| Formula | Symmetry | Theory | Result |
|---|---|---|---|
| MgRuIrSi | F-43m | r2SCAN meta-GGA | Im ε_inter at ħω = 3 eV 10; Im ε_inter at ħω = 5 eV 8.1 |
| NiAgZn2 | P4/mmm | r2SCAN meta-GGA | Im ε_inter at ħω = 3 eV 14; Im ε_inter at ħω = 5 eV 6.4 |
| BaPdCuSi2 | I-4m2, tetragonal | r2SCAN meta-GGA | Im ε_inter at ħω = 3 eV 9.2; Im ε_inter at ħω = 5 eV 6.8 |
| Sc2IrSi | P21/m, monoclinic | r2SCAN meta-GGA | Im ε_inter at ħω = 0.5 eV 32; Im ε_inter at ħω = 0.75 eV 33; Im ε_inter at ħω = 1 eV 29; Im ε_inter at ħω = 1.25 eV 30; Im ε_inter at ħω = 1.5 eV 22; Im ε_inter at ħω = 2 eV 18 |
| Sc4C2AsS | P-6m2, hexagonal | r2SCAN meta-GGA | Im ε_inter at ħω = 0.5 eV 1.9; Im ε_inter at ħω = 0.75 eV 2.1; Im ε_inter at ħω = 1 eV 4.8; Im ε_inter at ħω = 1.25 eV 13; Im ε_inter at ħω = 1.5 eV 10; Im ε_inter at ħω = 2 eV 10 |
| LaPtAl4 | Cmcm | r2SCAN meta-GGA | Im ε_inter at ħω = 0.5 eV 73; Im ε_inter at ħω = 0.75 eV 43; Im ε_inter at ħω = 1 eV 32; Im ε_inter at ħω = 1.25 eV 30; Im ε_inter at ħω = 1.5 eV 30; Im ε_inter at ħω = 2 eV 20 |
| Sc6GeC2S3 | C2/m, monoclinic | r2SCAN meta-GGA | Im ε_inter at ħω = 0.5 eV 7.4; Im ε_inter at ħω = 0.75 eV 7.2; Im ε_inter at ħω = 1 eV 8.7; Im ε_inter at ħω = 1.25 eV 10; Im ε_inter at ħω = 1.5 eV 10; Im ε_inter at ħω = 2 eV 10 |
| Y2Cu3AlGe4 | P-4m2, tetragonal | r2SCAN meta-GGA | Im ε_inter at ħω = 3 eV 18; Im ε_inter at ħω = 5 eV 9.0 |
| Sr2ZnIn | P4/mmm, tetragonal | r2SCAN meta-GGA | Im ε_inter at ħω = 0.5 eV 146; Im ε_inter at ħω = 0.75 eV 45; Im ε_inter at ħω = 1 eV 21; Im ε_inter at ħω = 1.25 eV 18; Im ε_inter at ħω = 1.5 eV 15; Im ε_inter at ħω = 2 eV 11 |
| MgNi2IrC | P4/mmm, tetragonal | r2SCAN meta-GGA | Im ε_inter at ħω = 0.5 eV 22; Im ε_inter at ħω = 0.75 eV 36; Im ε_inter at ħω = 1 eV 27; Im ε_inter at ħω = 1.25 eV 25; Im ε_inter at ħω = 1.5 eV 20; Im ε_inter at ħω = 2 eV 18 |
| Ca2Ag3Zn4Al | P-4m2, tetragonal | r2SCAN meta-GGA | Im ε_inter at ħω = 3 eV 4.3; Im ε_inter at ħω = 5 eV 3.9 |
| Zr7In3N2 | Cmmm, orthorhombic | r2SCAN meta-GGA | Im ε_inter at ħω = 0.5 eV 51; Im ε_inter at ħω = 0.75 eV 43; Im ε_inter at ħω = 1 eV 30; Im ε_inter at ħω = 1.25 eV 25; Im ε_inter at ħω = 1.5 eV 21; Im ε_inter at ħω = 2 eV 21 |
| Ca2Cu4GaSn3 | P-4m2 | r2SCAN meta-GGA | Im ε_inter at ħω = 3 eV 9.4; Im ε_inter at ħω = 5 eV 5.9 |
| La2Rh6SnB | R-3m, rhombohedral | r2SCAN meta-GGA | Im ε_inter at ħω = 0.5 eV 59; Im ε_inter at ħω = 0.75 eV 53; Im ε_inter at ħω = 1 eV 50; Im ε_inter at ħω = 1.25 eV 37; Im ε_inter at ħω = 1.5 eV 32; Im ε_inter at ħω = 2 eV 21 |
| LiAg3Cl6 | Cmmm, orthorhombic | r2SCAN meta-GGA | Im ε_inter at ħω = 0.5 eV 31; Im ε_inter at ħω = 0.75 eV 16; Im ε_inter at ħω = 1 eV 7.2; Im ε_inter at ħω = 1.25 eV 2.3; Im ε_inter at ħω = 1.5 eV 0.82; Im ε_inter at ħω = 2 eV 2.3 |
| Sr2Rh4Sn3Bi | P-4m2, tetragonal | r2SCAN meta-GGA | Im ε_inter at ħω = 0.5 eV 67; Im ε_inter at ħω = 0.75 eV 52; Im ε_inter at ħω = 1 eV 38; Im ε_inter at ħω = 1.25 eV 33; Im ε_inter at ħω = 1.5 eV 19; Im ε_inter at ħω = 2 eV 11 |
| LaScNi2Al4 | Amm2 | r2SCAN meta-GGA | Im ε_inter at ħω = 3 eV 14; Im ε_inter at ħω = 5 eV 9.6 |
| ZrHg3 | Pm-3m, cubic | r2SCAN meta-GGA | Im ε_inter at ħω = 0.5 eV 21; Im ε_inter at ħω = 0.75 eV 23; Im ε_inter at ħω = 1 eV 24; Im ε_inter at ħω = 1.25 eV 26; Im ε_inter at ħω = 1.5 eV 23; Im ε_inter at ħω = 2 eV 24 |
| Sc6CuAl5 | Cmmm, orthorhombic | r2SCAN meta-GGA | Im ε_inter at ħω = 3 eV 13; Im ε_inter at ħω = 5 eV 6.9 |
| Ca2IrPtZn | Imm2 | r2SCAN meta-GGA | Im ε_inter at ħω = 3 eV 10; Im ε_inter at ħω = 5 eV 5.4 |
| La2RhCu | P21/m | r2SCAN meta-GGA | Im ε_inter at ħω = 3 eV 15; Im ε_inter at ħω = 5 eV 7.5 |
| ThPtH | P21/m, monoclinic | r2SCAN meta-GGA | Im ε_inter at ħω = 3 eV 16; Im ε_inter at ħω = 5 eV 10 |
| La8Zn2Si | C2/m, monoclinic | r2SCAN meta-GGA | Im ε_inter at ħω = 0.5 eV 89; Im ε_inter at ħω = 0.75 eV 68; Im ε_inter at ħω = 1 eV 51; Im ε_inter at ħω = 1.25 eV 43; Im ε_inter at ħω = 1.5 eV 35; Im ε_inter at ħω = 2 eV 24 |
| La2ZrIr4Ge3 | P-4m2 | r2SCAN meta-GGA | Im ε_inter at ħω = 3 eV 17; Im ε_inter at ħω = 5 eV 11 |